Calculated properties

Within r2SCAN+D3, for the best-conducting or the mean polarisation, BaN2 (space group Pnma, #62) is found to have an energy of the lowest-lying plasmon mode for the most conducting or the mean polarization of 2.78 eV.
Li2MgIn2 (space group R-3m, #166) was studied in r2SCAN, for the best-conducting or the mean polarisation (remark: above a zero of ε1 at 0.74 eV that is too damped to count), where its energy of the lowest-lying plasmon mode for the most conducting or the mean polarization equals 11.55 eV.
LaB6 (space group Pm-3m, #221) (wavelength: 1550, thickness: 10) was studied in r2SCAN, for the best-conducting or the mean polarisation, where its energy of the lowest-lying plasmon mode for the most conducting or the mean polarization equals 1.77 eV.
LiMg2Sb (space group Fm-3m) was studied in r2SCAN, for the best-conducting or the mean polarisation, where its energy of the lowest-lying plasmon mode for the most conducting or the mean polarization equals 2.85 eV.
Mg5InGa (space group C2/m, #12) was studied in r2SCAN, for the best-conducting or the mean polarisation (remark: above a zero of ε1 at 0.94 eV that is too damped to count), where its energy of the lowest-lying plasmon mode for the most conducting or the mean polarization equals 11.96 eV.
Li3Pt2Bi2 (space group R3m, #160) was studied in r2SCAN+rVV10, for the best-conducting or the mean polarisation (remark: above a zero of ε1 at 2.46 eV that is too damped to count), where its energy of the lowest-lying plasmon mode for the most conducting or the mean polarization equals 13.69 eV.
Within PBEsol, for the best-conducting or the mean polarisation, BaPd3Pt2 (space group P6/mmm, #191) (wavelength: 633, thickness: 10) is found to have an energy of the lowest-lying plasmon mode for the most conducting or the mean polarization of 7.05 eV.
Within r2SCAN+rVV10, for the best-conducting or the mean polarisation, AgTe2 (space group P21/c, #14) (wavelength: 633, thickness: 10) is found to have an energy of the lowest-lying plasmon mode for the most conducting or the mean polarization of 16.91 eV.
SrRu2Ge2 (space group I4/mmm, #139) was studied in r2SCAN, for the best-conducting or the mean polarisation (remark: above a zero of ε1 at 0.39 eV that is too damped to count), where its energy of the lowest-lying plasmon mode for the most conducting or the mean polarization equals 15.41 eV.
Within r2SCAN, for the best-conducting or the mean polarisation, BaGaGe (space group P-6m2) is found to have an energy of the lowest-lying plasmon mode for the most conducting or the mean polarization of 11.44 eV.
Ca2Pt2Ge (space group C2/c) was studied in r2SCAN, for the best-conducting or the mean polarisation, where its energy of the lowest-lying plasmon mode for the most conducting or the mean polarization equals 12.59 eV.
Within r2SCAN, for the best-conducting or the mean polarisation, LiAuAl (space group P63/mmc) is found to have an energy of the lowest-lying plasmon mode for the most conducting or the mean polarization of 10.89 eV.
Ba2PtCu (space group P63/mmc, #194) (wavelength: 633, thickness: 10) was studied in PBEsol, for the best-conducting or the mean polarisation, where its energy of the lowest-lying plasmon mode for the most conducting or the mean polarization equals 7.02 eV.
Within r2SCAN+rVV10, for the best-conducting or the mean polarisation, Lu3ScS2Cl4 (space group P3m1) is found to have an energy of the lowest-lying plasmon mode for the most conducting or the mean polarization of 3.31 eV.
Within r2SCAN, for the best-conducting or the mean polarisation, CaGa (space group Cmcm, #63) (remark: above a zero of ε1 at 3.91 eV that is too damped to count) is found to have an energy of the lowest-lying plasmon mode for the most conducting or the mean polarization of 12.49 eV.
TlPbTe2Cl2 (space group P4mm, #99) was studied in r2SCAN+rVV10, for the best-conducting or the mean polarisation, where its energy of the lowest-lying plasmon mode for the most conducting or the mean polarization equals 2.43 eV.
NaTa2O5 (space group Cmmm, #65) was studied in r2SCAN+rVV10, for the best-conducting or the mean polarisation, where its energy of the lowest-lying plasmon mode for the most conducting or the mean polarization equals 2.34 eV.
YNi2B2C (space group I4/mmm, #139) was studied in r2SCAN, for the best-conducting or the mean polarisation, where its energy of the lowest-lying plasmon mode for the most conducting or the mean polarization equals 15.92 eV.
NaMoO3 (space group Pnma) was studied in r2SCAN, for the best-conducting or the mean polarisation, where its energy of the lowest-lying plasmon mode for the most conducting or the mean polarization equals 2.22 eV.
Within PBEsol, for the best-conducting or the mean polarisation, CaPt2Ge2 (space group P4/nmm, #129) (wavelength: 633, thickness: 10) is found to have an energy of the lowest-lying plasmon mode for the most conducting or the mean polarization of 14.61 eV.
Within r2SCAN, for the best-conducting or the mean polarisation, Ba2BiMgO6 (space group Fm-3m) is found to have an energy of the lowest-lying plasmon mode for the most conducting or the mean polarization of 1.23 eV.
Ti2O3 (space group C2/m) was studied in r2SCAN+rVV10, for the best-conducting or the mean polarisation, where its energy of the lowest-lying plasmon mode for the most conducting or the mean polarization equals 2.37 eV.
Within r2SCAN, for the best-conducting or the mean polarisation, LiMgPd2Sb2 (space group P-4m2) is found to have an energy of the lowest-lying plasmon mode for the most conducting or the mean polarization of 2.59 eV.
Within PBEsol, for the best-conducting or the mean polarisation, ZrNbC (space group Pnma, #62) (wavelength: 450, thickness: 10) is found to have an energy of the lowest-lying plasmon mode for the most conducting or the mean polarization of 19.13 eV.
Within PBE, for the best-conducting or the mean polarisation, ThRu3Si2 (space group P6/mmm, #191) (wavelength: 633, thickness: 10) is found to have an energy of the lowest-lying plasmon mode for the most conducting or the mean polarization of 16.67 eV.
CsK3Au3 (space group P63/m) was studied in r2SCAN, for the best-conducting or the mean polarisation (remark: above a zero of ε1 at 0.57 eV that is too damped to count), where its energy of the lowest-lying plasmon mode for the most conducting or the mean polarization equals 5.03 eV.
L12 LuGa3 was studied in r2SCAN, for the best-conducting or the mean polarisation, where its energy of the lowest-lying plasmon mode for the most conducting or the mean polarization equals 14.63 eV.
AgAlGe (space group Ama2, #40) (wavelength: 633, thickness: 10) was studied in PBEsol, for the best-conducting or the mean polarisation, where its energy of the lowest-lying plasmon mode for the most conducting or the mean polarization equals 14.59 eV.
Within PBEsol, for the best-conducting or the mean polarisation, Ca3MgPd2Cd4 (space group P4/mbm) (wavelength: 633, thickness: 10) is found to have an energy of the lowest-lying plasmon mode for the most conducting or the mean polarization of 8.18 eV.
Within r2SCAN, for the best-conducting or the mean polarisation, YCu (space group Cmcm, #63) (remark: above a zero of ε1 at 3.08 eV that is too damped to count) is found to have an energy of the lowest-lying plasmon mode for the most conducting or the mean polarization of 12.50 eV.
Within r2SCAN, for the best-conducting or the mean polarisation, Mg3B5C (space group P-62m) is found to have an energy of the lowest-lying plasmon mode for the most conducting or the mean polarization of 2.35 eV.
Within PBEsol, for the best-conducting or the mean polarisation, WCrCo2B2 (space group Pmn21, #31) (wavelength: 450, thickness: 10) (remark: above a zero of ε1 at 0.62 eV that is too damped to count) is found to have an energy of the lowest-lying plasmon mode for the most conducting or the mean polarization of 23.78 eV.